Simulation summary

Formula & Space group & Case & Method & N(E) within ~0.4 eV of E$_F$ [states/eV per atom] \\
\hline
monoclinic LuSi & P2$_1$/m & - & r²SCAN+SOC & 0.425 \\
Zr3Nb2Ge3 & P63/mcm & Sn substituting for Ge, 1 in 12 & optB86b-vdW & 0.602 \\